Simulation summary

We ran DFT-r2SCAN on Cd5Hg2S6Se (Imm2, No. 44) and found that its formation energy per atom is -0.6 eV per atom. We ran DFT-HSE06 on MgAlAsO (Pca2_1, No. 29) and found that its hole eff. mass (directional harmonic avg.) is 0.932 m0. When HfFeIrIn (F-43m) is calculated with SOGGA, the lowest zone-center optical phonon frequency (negative if imaginary) is 163.7 cm^-1. When Be2Sn2P3As (C2, No. 5) (+1.2% biaxial strain in the (001) plane) is calculated with DFT-PBEsol, the E(ε) − E(0) is 2.633 meV per atom and the mean in-plane normal stress in the tension-positive convention is 1.727 GPa.